Calculated properties

Formula  Space group  Method  Result
orthorhombic Cd1 O4 Ti1 Zn1  Cmcm  r2SCAN shifted to the HSE06 gap  refractive index n along [100] at λ = 589 nm 1.98; index of refraction for b-polarized light (589 nm) 2.05; refractive index n in the crystallographic c direction at λ = 589 nm 2.07
tetragonal Br7 Ca2 Cs3  I4/mmm  r2SCAN+rVV10 shifted to the HSE06 gap  real part of the refractive index at 589 nm with the electric field perpendicular to c 1.73; refractive index n in the crystallographic c direction at λ = 589 nm 1.74
orthorhombic Fe1 N3 Sr1  Cmcm  r2SCAN shifted to the HSE06 gap  refractive index n along [100] at λ = 589 nm 5.33; index of refraction for b-polarized light (589 nm) 3.57; refractive index n in the crystallographic c direction at λ = 589 nm 3.11
K2CuBr3  Pnma  r2SCAN+rVV10 shifted to the HSE06 gap  refractive index n along [100] at λ = 589 nm 1.78; index of refraction for b-polarized light (589 nm) 1.81; refractive index n in the crystallographic c direction at λ = 589 nm 1.77